First-principles data

r²SCAN+rVV10 predicts that PbSiGe2 [P3m1] (strained +1.2% in shear between [11-20] and [1-100]) (remark: doubtful: it includes the strain energy of another functional's geometry) has an E_strain of 0.410 meV per atom. optB88-vdW predicts that YScIn2N4 [Cm] (strained +4.5% in shear between [001] and [010]) has an E_strain of 8.280 meV per atom and a shearing stress of 4.454 GPa. MACE-MPA-0 (machine-learned potential) predicts that Ba2TiRuO6 [Fm-3m] (strained +3% in shear between [110] and [001]) has an E_strain of 3.425 meV per atom and a shearing stress of 2.766 GPa. SevenNet-0+D3(BJ) (machine-learned potential) gives GaAlN2 [Pmn21] (+0.8% isotropic strain within the (001) plane) an E_strain of 1.773 meV per atom and a half-trace of the in-plane stress tensor (compression negative) of 3.227 GPa. PET-OMat-S (machine-learned potential) predicts that Ge3Si5C5Sn3 [R3m] (+3% biaxial strain in the (0001) plane) has an E_strain of 18.04 meV per atom and a half-trace of the in-plane stress tensor (compression negative) of 5.665 GPa. PET-MAD-S 1.6 (machine-learned potential) gives CPb3 [P-4m2] (+3% isotropic strain within the (001) plane) an E_strain of 8.526 meV per atom and a half-trace of the in-plane stress tensor (compression negative) of 1.499 GPa. PBE+D3 gives BiSb3Te6 [R3m] ([1-100] axis strained uniaxially by -3.6%) an E_strain of 7.436 meV per atom and a uniaxial tensile stress (negative in compression) of -1.935 GPa. PET-OMAD-S+D3(BJ) (machine-learned potential) predicts that SnGeS2Se2 [Pm] (uniaxial strain ∥ [001]: +2.4%, transverse dimensions constant) has an E_strain of 4.740 meV per atom and a uniaxial tensile stress (negative in compression) of 2.918 GPa. Stillinger-Weber (force field) predicts that sphalerite-type CdTe (strained +3% in shear between [110] and [001]) has an E_strain of 1.714 meV per atom and a shearing stress of 0.531 GPa. Stillinger-Weber (force field) predicts that zinc-blende ZnS (under biaxial strain of +2% in the (111) plane, other dimensions fixed) has an E_strain of 7.632 meV per atom and a half-trace of the in-plane stress tensor (compression negative) of 2.989 GPa. PET-MAD-S 1.6 (machine-learned potential) predicts that BaSrHfTiO6 [Pmm2] (-4.5% isotropic strain within the (001) plane) has an E_strain of 57.39 meV per atom and a half-trace of the in-plane stress tensor (compression negative) of -12.51 GPa. DFT-LDA predicts that LaAgO2 [R-3m] (-2% uniaxial strain along [0001]) has an E_strain of 3.626 meV per atom and a uniaxial tensile stress (negative in compression) of -3.037 GPa. vdW-DF-cx gives InOBr [Pmmn] ([010] axis strained uniaxially by +4.5%) an E_strain of 10.48 meV per atom and a uniaxial tensile stress (negative in compression) of 3.346 GPa. PET-MAD-S 1.6 (machine-learned potential) gives Sc2GeHfO7 [Cm] (+1% isotropic strain within the (001) plane) an E_strain of 1.996 meV per atom and a half-trace of the in-plane stress tensor (compression negative) of 2.309 GPa. PET-OMat-S (machine-learned potential) predicts that BiOBr [Pnma] (+2.25% isotropic strain within the (001) plane) has an E_strain of 4.382 meV per atom and a half-trace of the in-plane stress tensor (compression negative) of 1.239 GPa. DFT (r2SCAN) gives ScTlS2 [P63/mmc] (-2% isotropic strain within the (10-10) plane) an E_strain of 6.945 meV per atom and a half-trace of the in-plane stress tensor (compression negative) of -2.456 GPa. CHGNet 0.3.0 (machine-learned potential) gives half-Heusler TiPtSn (-3% isotropic strain within the (001) plane) an E_strain of 5.202 meV per atom and a half-trace of the in-plane stress tensor (compression negative) of -1.492 GPa. rigid-ion Morse (force field) gives TiSiO4 [P2] (-1.5% isotropic strain within the (100) plane) an E_strain of 1.294 meV per atom and a half-trace of the in-plane stress tensor (compression negative) of -0.913 GPa. DFT (PBEsol) predicts that Sn3Si3N8 [Pm] (under biaxial strain of +2.4% in the (010) plane, other dimensions fixed) has an E_strain of 16.55 meV per atom and a half-trace of the in-plane stress tensor (compression negative) of 8.298 GPa. DFT (PBEsol) gives MnAu [C2/m] (-1% isotropic strain within the (100) plane) (remark: doubtful: a label or description may not fit the structure that was computed) an E_strain of 3.471 meV per atom and a half-trace of the in-plane stress tensor (compression negative) of -3.192 GPa. PET-OMAD-S (machine-learned potential) gives Li3Zr2Ir3B [R3m] ([0001] axis strained uniaxially by -1.5%) an E_strain of 1.845 meV per atom and a uniaxial tensile stress (negative in compression) of -2.886 GPa. SevenNet-l3i5 (machine-learned potential) gives a freestanding sheet of Si2AsP (isotropic in-plane strain of +1%) an E_strain of 1.507 meV per atom and a mean in-plane 2D stress (positive = tensile) of 0.747 N/m. DFT (PBEsol) predicts that Al2AsSb [R3m] (-4.5% uniaxial strain along [0001], other dimensions held) has an E_strain of 20.74 meV per atom and a uniaxial tensile stress (negative in compression) of -5.710 GPa. MACE-MPA-0 (machine-learned potential) gives Y4Bi3Sb [Pm-3m] (strained +3% in shear between [110] and [001]) an E_strain of 1.928 meV per atom and a shearing stress of 0.651 GPa. MACE-MPA-0 (machine-learned potential) predicts that Ba2SnTiO6 [Fm-3m] (-1% uniaxial strain along [001]) has an E_strain of 0.935 meV per atom and a uniaxial tensile stress (negative in compression) of -2.210 GPa. DFT (PBEsol) gives Co2P [Pnma] (-1.2% isotropic strain within the (100) plane) an E_strain of 3.657 meV per atom and a half-trace of the in-plane stress tensor (compression negative) of -4.629 GPa. r²SCAN+rVV10 gives GeBi2Te4 [R3m] (-3% isotropic strain within the (0001) plane) an E_strain of 14.25 meV per atom and a half-trace of the in-plane stress tensor (compression negative) of -2.410 GPa. DFT (r2SCAN) predicts that Ba2SrHfTi2O9 [Cmmm] (+1% isotropic strain within the (001) plane) has an E_strain of 2.743 meV per atom and a half-trace of the in-plane stress tensor (compression negative) of 3.524 GPa. PBE+D3(BJ) predicts that LiBi8InTe14 [P2/m] ([010] axis strained uniaxially by -3%) has an E_strain of 4.622 meV per atom and a uniaxial tensile stress (negative in compression) of -1.531 GPa. PET-MAD-S 1.6 (machine-learned potential) predicts that Ag3Cu3Bi2 [Pmm2] (+1.5% isotropic strain within the (001) plane) has an E_strain of 1.503 meV per atom and a half-trace of the in-plane stress tensor (compression negative) of 0.767 GPa. MACE-MPA-0+D3(BJ) (machine-learned potential) predicts that Li2BiNbO6 [R3] (-2% biaxial strain in the (10-10) plane) has an E_strain of 6.278 meV per atom and a half-trace of the in-plane stress tensor (compression negative) of -4.505 GPa. Stillinger-Weber (force field) gives Hg4SeTe3 [P-43m] (-2.4% uniaxial strain along [111]) an E_strain of 2.838 meV per atom and a uniaxial tensile stress (negative in compression) of -1.138 GPa.